At the PET-OMat-S (machine-learned potential) level, Pb3SnSeTe3 (P4/mmm, #123) (+3% biaxial strain in the (001) plane, other dimensions held) (remark: without LO-TO splitting) shows a top zone-centre optical mode of 121 cm^-1.